compound & symmetry & system & theory & average electron effective mass [m_e] \\
\hline
trisodium antimonate & P$\bar{4}$3n & (111) biaxial strain, ε = +2% & r2SCAN+rVV10 & 0.42 \\